Simulation summary

Q: What does PET-OMat-S (machine-learned potential) give for tetragonal ZnNiF4 (I-4, #82)?
A: The volume is 19.4 Å³/atom.

Task: estimate the DFT (r2SCAN) result for trigonal ZnSr2BaSi2O8 (P-3m1, #164) ((11-20)-plane biaxial strain: -0.75%).
Answer: volume 13.1 Å³/atom